Fe2V2O7 (C2/c) was studied in PET-OMat-S (machine-learned potential), where its Hill shear modulus equals 27.52 GPa, its modulus of elasticity (Hill average) equals 73.52 GPa, its Poisson's ratio νH in the Hill approximation equals 0.336, its isotropic aggregate VP equals 5.721 km/s, its polycrystalline transverse sound velocity equals 2.846 km/s and its Debye temperature from elastic wave velocities equals 390.2 K. Within MACE-MPA-0 (machine-learned potential), Al6Si5 (R-3c) (cell parameters taken from Al6Ge5) is found to have a Hill shear modulus of 22.60 GPa, a modulus of elasticity (Hill average) of 59.73 GPa, a second-order elastic constant C11 of 89.10 GPa, a second-order elastic constant C12 of 36.86 GPa, a second-order elastic constant C13 of 41.04 GPa and a second-order elastic constant C33 of 86.11 GPa. Mg2TaSe3 (P-3m1) was studied in SevenNet-0 (machine-learned potential), where its Hill shear modulus equals 32.15 GPa, its modulus of elasticity (Hill average) equals 87.51 GPa, its second-order elastic constant C11 equals 149.6 GPa, its second-order elastic constant C12 equals 83.62 GPa, its second-order elastic constant C13 equals 84.22 GPa and its second-order elastic constant C33 equals 140.9 GPa. Within PET-MAD-S 1.6+D3(BJ) (machine-learned potential), CsKLiSb (P2_1/m) is found to have a Hill shear modulus of 7.37 GPa, a modulus of elasticity (Hill average) of 18.87 GPa, a Poisson's ratio νH in the Hill approximation of 0.279, an isotropic aggregate VP of 2.692 km/s, a polycrystalline transverse sound velocity of 1.490 km/s and a Debye temperature from elastic wave velocities of 147.5 K.